Simulation summary

Task: estimate the hybrid DFT (HSE06) result for defect complex of Sn_Ga and F near the interface of amorphous Al2O3 on amorphous InGaZnO4 (d_int = 6.9 Å (in a-InGaZnO4, from interface #1)) (remark: one site in one model).
Answer: net spin polarization N↑ − N↓ in charge state 0 0.00 μB

Task: estimate the hybrid DFT (HSE06) result for interstitial H near the interface of amorphous HfO2 on amorphous SiO2 (0.5 Å into the amorphous SiO2 from interface 2, bonded to 1 O at charge +1, bonded to 1 Si at charge -1) (remark: one site in one model).
Answer: net spin polarization N↑ − N↓ in charge state -1 0.00 μB, length of the shortest bond formed by the H atom, with Si, charge state -1 1.447 Å and net atomic charge on the H atom from IAO population analysis, charge state -1 -0.17 e

Q: What does hybrid DFT (HSE06) give for an O₂Si≡Si• centre near the SiO2/Si(001) interface, model 2 (d_int = 0.9 Å (in a-SiO2, from interface #1)) (remark: one site in one model)?
A: The net spin polarization N↑ − N↓ in charge state 0 is 1 μB, the length of the shortest bond formed by the Si atom, with O, charge state 0 is 1.636 Å, the net atomic charge on the Si atom from IAO population analysis, charge state 0 is 1.01 e and the highest Hirshfeld atomic spin density, on Si, q = 0 is 0.51 μB.

Task: estimate the DFT (r2SCAN) result for Si-rich a-SiN:H (13% H) containing one added Mg atom (in the +2 charge state, mean over the most stable site of each cell) (remark: the glass is a bond-switching model).
Answer: total magnetic moment 0 μB

Task: estimate the hybrid DFT (HSE06) result for O vacancy with added N near the amorphous SiO2/amorphous InGaZnO4 interface (d_int = 0.7 Å (in a-InGaZnO4, from interface #2)) (remark: one site in one model).
Answer: net spin polarization N↑ − N↓ in charge state +2 1 μB, length of the shortest bond formed by the N atom, with O, charge state +2 1.324 Å, net atomic charge on the N atom from IAO population analysis, charge state +2 -0.32 e and highest Hirshfeld atomic spin density, on N, q = +2 0.61 μB

Q: What does hybrid DFT (HSE06) give for substitutional Cu on the Se site in freestanding 2H-MoSe2 monolayer (remark: such sites, shapes and spins missed their lab check)?
A: The M_tot (spin only, q = +1) is 0.0 μB, the nearest-neighbor distance of the Cu atom (to Mo) in the +1 charge state is 2.66 Å, the Bader net charge on copper in charge state +1 is 0.10 e, the M_tot (spin only, q = 0) is 1 μB, the nearest-neighbor distance of the Cu atom (to Mo) in the 0 charge state is 2.63 Å and the Bader net charge on copper in charge state 0 is 0.07 e.

Q: What does hybrid DFT (HSE06) give for complex of one indium vacancy and 2 hydrogen atoms near the a-Al2O3/a-In3GaZn2O8 interface (d_int = 2.3 Å (in a-In3GaZn2O8, from interface #1)) (remark: one site in one model)?
A: The net spin polarization N↑ − N↓ in charge state -1 is 0.00 μB.

Task: estimate the hybrid DFT (HSE06) result for a single Mo adatom on 2% biaxially tensile-strained freestanding monolayer 2H-MoS2 (remark: the same atoms are lower as another defect; the spin is unsure; such sites, shapes and spins missed their lab check).
Answer: M_tot (spin only, q = 0) 4 μB

Task: estimate the r²SCAN+rVV10 result for free-standing monolayer 1H-WS2 with two S vacancies, one in each face and as close as they can be (in a periodic sheet of 79 atoms).
Answer: total spin magnetic moment 0.00 μB, radius of the widest straight channel through the sheet (to the nuclei) 1.74 Å and largest displacement of an atom as the defect relaxes 0.20 Å

Task: estimate the hybrid DFT (HSE06) result for CH_S in free-standing monolayer 1T-SnS2 (remark: such sites, shapes and spins missed their lab check).
Answer: M_tot (spin only, q = +2) 1 μB, M_tot (spin only, q = +1) 0.0 μB, M_tot (spin only, q = 0) 1 μB and M_tot (spin only, q = -1) 0.0 μB

Task: estimate the hybrid DFT (HSE06) result for Hf-site Mn in free-standing 1T-HfS2 single layer (remark: such sites, shapes and spins missed their lab check).
Answer: M_tot (spin only, q = +2) 3 μB, nearest-neighbor distance of the Mn atom (to S) in the +2 charge state 2.35 Å, Bader net charge on manganese in charge state +2 1.34 e, M_tot (spin only, q = +1) 4 μB, nearest-neighbor distance of the Mn atom (to S) in the +1 charge state 2.38 Å and Bader net charge on manganese in charge state +1 1.32 e

Task: estimate the hybrid DFT (HSE06) result for Ge_Se point defect in suspended monolayer InSe (remark: such sites, shapes and spins missed their lab check).
Answer: M_tot (spin only, q = +2) 0.0 μB, nearest-neighbor distance of the Ge atom (to In) in the +2 charge state 2.56 Å, Bader net charge on germanium in charge state +2 -0.50 e, M_tot (spin only, q = +1) 1 μB, nearest-neighbor distance of the Ge atom (to In) in the +1 charge state 2.55 Å and Bader net charge on germanium in charge state +1 -0.47 e

Q: What does hybrid DFT (HSE06) give for substitutional Fe on the Se site in freestanding 2H-WSe2 monolayer (remark: such sites, shapes and spins missed their lab check)?
A: The M_tot (spin only, q = -1) is 5 μB, the nearest-neighbor distance of the Fe atom (to W) in the -1 charge state is 2.60 Å and the Bader net charge on iron in charge state -1 is 0.39 e.

Task: estimate the DFT (r2SCAN) result for Si-rich a-SiN:H (13% H) containing one added Zn atom (charge q = 0, average of all cells) (remark: the glass is a bond-switching model).
Answer: total spin magnetic moment at the initial NEB endpoint 0 μB, nearest-neighbour distance of Zn in the initial state of migration 1.50 Å and deformation energy of the glass, initial site of the hop 4.68 eV

Task: estimate the hybrid DFT (HSE06) result for an O vacancy with added S near the interface of amorphous HfO2 on amorphous In2O3 (0.6 Å into the amorphous In2O3 from interface 1) (remark: one site in one model).
Answer: net spin polarization N↑ − N↓ in charge state 0 0.00 μB, length of the shortest bond formed by the S atom, with In, charge state 0 2.402 Å and net atomic charge on the S atom from IAO population analysis, charge state 0 -0.40 e

Q: What does hybrid DFT (HSE06) give for interstitial H near the interface of pseudomorphic Al0.25Ga0.75N on GaN(0001) (2.7 Å into the GaN from interface 1, the Ga face, (0001), of GaN against Al0.25Ga0.75N, bonded to 1 N at charge +1, bonded to 3 Ga at charge -1) (remark: one site in one model)?
A: The net spin polarization N↑ − N↓ in charge state -1 is 0.00 μB, the length of the shortest bond formed by the H atom, with Ga, charge state -1 is 1.833 Å and the net atomic charge on the H atom from IAO population analysis, charge state -1 is -0.25 e.

Q: What does hybrid DFT (HSE06) give for substrate-free 1L black phosphorus (phosphorene) with one adsorbed Na atom (remark: such sites, shapes and spins missed their lab check)?
A: The M_tot (spin only, q = +1) is 0.0 μB, the nearest-neighbor distance of the Na atom (to P) in the +1 charge state is 2.86 Å, the elevation of the sodium atom above the sheet's outer plane of atoms with charge +1 is 2.08 Å, the Bader net charge on sodium in charge state +1 is 0.89 e, the M_tot (spin only, q = 0) is 1 μB and the nearest-neighbor distance of the Na atom (to P) in the 0 charge state is 2.85 Å.

Q: What does hybrid DFT (HSE06) give for C on Si's site near the interface of nitrided SiO2 on the polar faces of 4H-SiC (5.8 Å into the 4H-SiC from interface 1, the Si face, (0001), of 4H-SiC against nitrided SiO2, at a site bonded to 4 C) (remark: one site in one model)?
A: The net spin polarization N↑ − N↓ in charge state +1 is 1 μB, the length of the shortest bond formed by the C atom, with C, in the +1 charge state is 1.504 Å, the net atomic charge on the C atom from IAO population analysis, charge state +1 is 0.19 e and the highest Hirshfeld atomic spin density, on C, q = +1 is 0.53 μB.

Task: estimate the hybrid DFT (HSE06) result for an O vacancy with added F near the interface of SiO2 on the polar faces of GaN (0.7 Å into amorphous SiO2 from interface 1 (Ga face, (0001), of GaN)) (remark: one site in one model).
Answer: net spin polarization N↑ − N↓ in charge state -1 0.00 μB, length of the shortest bond formed by the F atom, with Si, charge state -1 1.674 Å and net atomic charge on the F atom from IAO population analysis, charge state -1 -0.46 e

Task: estimate the hybrid DFT (HSE06) result for a Si vacancy near the interface of HfO2/SiO2 on Si0.75Ge0.25(001) strained to Si (1.7 Å into the Si0.75Ge0.25 from interface 1, the upper (001) face of Si0.75Ge0.25 against SiO2, at a site bonded to 1 Ge + 3 Si) (remark: one site in one model).
Answer: net spin polarization N↑ − N↓ in charge state 0 0.00 μB and shortest Si-Ge distance across the vacancy in charge state 0 3.07 Å

Task: estimate the RPBE-D3(0) on r²SCAN+rVV10 geometries result for atomic bromine (one atom) on a freestanding monolayer h-BN nanosheet with a single N-site vacancy (defect relaxes to a structure with nonequivalent sides, one referred to as upper, at the TS for threading through).
Answer: total spin magnetic moment 0.00 μB, size of the largest atomic moment that opposes the main one (in its PAW sphere) 0.34 μB and size of the largest atomic moment (in its PAW sphere) 0.34 μB

Task: estimate the hybrid DFT (HSE06) result for Te vacancy in freestanding monolayer 2H-WTe2 (remark: such sites, shapes and spins missed their lab check).
Answer: M_tot (spin only, q = +2) 0.0 μB, M_tot (spin only, q = 0) 0.0 μB and M_tot (spin only, q = -1) 1 μB

Q: What does hybrid DFT (HSE06) give for O vacancy with added H near the amorphous HfO2/amorphous InGa3Zn2O8 interface (d_int = 0.1 Å (in a-HfO2, from interface #2)) (remark: one site in one model)?
A: The net spin polarization N↑ − N↓ in charge state +1 is 0.00 μB, the length of the shortest bond formed by the H atom, with In, charge state +1 is 1.986 Å and the net atomic charge on the H atom from IAO population analysis, charge state +1 is -0.34 e.

Q: What does hybrid DFT (HSE06) give for an O vacancy with added F near the interface of amorphous Al2O3 on bixbyite In2O3(001) (4.7 Å into the bixbyite In2O3 from interface 1) (remark: one site in one model)?
A: The net spin polarization N↑ − N↓ in charge state +1 is 0.00 μB, the length of the shortest bond formed by the F atom, with In, charge state +1 is 2.254 Å and the net atomic charge on the F atom from IAO population analysis, charge state +1 is -0.50 e.